First-principles data

* Li$_{3}$MoO$_{3}$F$_{3}$ in R3: MACE-MPA-0 (machine-learned potential) volume 11.0 Å^3/atom
* ordered SrCaCdAsSb$_{0.5}$P$_{0.5}$ in Cm: DFT-PBEsol electron band mass 0.11 m_e
* Mg$_{3}$N$_{2}$ in R-3c, -0.5% uniaxial strain along [0001]: PET-MAD-S 1.6+D3(BJ) (machine-learned potential) volume 11.7 Å^3/atom
* Au$_{2}$CdSnS$_{3}$Se in Cm: DFT-HSE06 calculated density 6.439 g/cm^3, mean nearest-neighbour distance 2.401 Å, unit cell dimension a 8.388 Å, length of lattice vector b 8.153 Å, unit-cell parameter c 7.266 Å, lattice parameter β (conventional cell) 123.8 deg
* Lu3CoNi2 in P4/mmm: DFT-r2SCAN near-Fermi-level density of states (DOS, window half-width ≈ 0.4 eV) 0.519 states/eV per atom, spin polarisation near the Fermi level 10.36 %, highest Γ-point phonon frequency of the simulation cell 171.7 cm-1, largest atomic spin magnetic moment 1.351 Bohr magnetons
* ordered P$_{2}$Se$_{0.5}$Te$_{2.5}$ in C2/m: DFT-PBEsol volume 24.2 Å^3/atom
* YNi$_{3}$Ga$_{2}$ in Cmmm: LAK near-Fermi-level density of states (DOS, window half-width ≈ 0.2 eV) 0.717 states/eV per atom
* LuMoO4Br in P-1: MGGAC calculated VBM–CBM gap 2.66 eV
* Ta$_{3}$CN$_{2}$ in P-62m: DFT-r2SCAN ρ(300 K) 24.6 micro-ohm cm
* Pt$_{3}$InC in Pm-3m: SevenNet-l3i5 (machine-learned potential) minimum optical phonon frequency ω$_{min}$ at the Γ point (imaginary modes negative) -336.3 cm-1
* WAlO$_{4}$ in C2/m, +2% biaxial strain in the (001) plane: r2SCAN+SOC calculated VBM–CBM gap 1.33 eV
* V2BC in Amm2: DFT-r2SCAN volume 8.6 Å^3/atom